Computed values

compound  symmetry  case  method  surface formation energy [J/m²]
La5Rh4(010) slab  Pnma, orthorhombic  Rh-terminated, with La beneath  r2SCAN  0.89
BeSe(100) slab  P42/mnm, tetragonal  Be-terminated, with Se beneath  r2SCAN  0.34
Sb2S3(001) slab  P-1, triclinic  S-terminated, with S and Sb beneath  r²SCAN+rVV10  0.16
Cr2SiO4(111) slab  Fddd, orthorhombic  Cr-terminated, with O beneath  r²SCAN+U  0.77
CrRh3(110) slab  Pm-3m, cubic  terminated by half a plane of Rh, with CrRh beneath  r2SCAN  2.54
La6In2CO(110) slab  Fm-3m, cubic  terminated by half a plane of La, with La2In2CO beneath  r2SCAN  1.01
BaSrZn3(0121) slab  Cmcm, orthorhombic  Ba-terminated, with 2 Zn (out of Sr2Zn6), Ba, half a plane of Sr2Zn6, Ba, Sr2Zn4 (out of Sr2Zn6) and Ba beneath  r²SCAN+rVV10  0.66
EuBi2O4Br(001) slab  P4/mmm, tetragonal  terminated by half a plane of Br, with Bi beneath  r2SCAN  0.36
tetragonal Fe3B  I-4  (100) surface, ending in Fe over B  r2SCAN  2.63
Y2S3  Pnma  (101) surface, ending in S over S and YS  r2SCAN  0.79
U2Co2In(201) slab  P4/mbm, tetragonal  Co-terminated, with U beneath  r2SCAN  1.18
LaMg2Ni  Cmcm  (100) surface, ending in LaMg2Ni over LaMg2Ni  r2SCAN  0.98
CaPtCuSi2(001) slab  I-4m2, tetragonal  terminated by half a plane of Ca, with Si beneath  r2SCAN  1.47
MnSiN2(010) slab  Pna21, orthorhombic  N-terminated, with MnSi beneath  r2SCAN  2.10
La2Sb  I4/mmm  (001) surface, ending in La over Sb  r²SCAN+rVV10  0.80
GdO2  C2/m  (11-1) surface, ending in O over O and Gd  r2SCAN  0.91
orthorhombic AgAlO2(010) slab  -  O-terminated, with AgAl beneath  r2SCAN  1.56
Mg8Pd  I4/mmm  (101) surface, ending in half a plane of Mg2Pd over 3 Mg  r2SCAN  0.88
FePtSbO6(10-10) slab  P-31c, trigonal  terminated by half a plane of Fe2O4, with PtSbO4 beneath  r²SCAN+U  1.85
BaAgAsS3  C2/m  (001) surface, ending in Ba over AsS2  r²SCAN+rVV10  0.31
Ti4GeSi7  P-1  (110) surface, ending in Ge (out of TiGe) over Ti (out of TiGe) and Si  r2SCAN  1.70
GdBe13(100) slab  Fm-3c, cubic  terminated by half a plane of Gd, with 2 Be beneath  r2SCAN  2.26
Ca3CoIrO6  R-3c  (11-20) surface, ending in 2 Ca over 2 O  r2SCAN  1.02
C22H24CuN4O4(010) slab  P-1, triclinic  terminated by H (out of C2H), with CH2, 2 C (out of C2H) and H beneath  r²SCAN+rVV10  0.12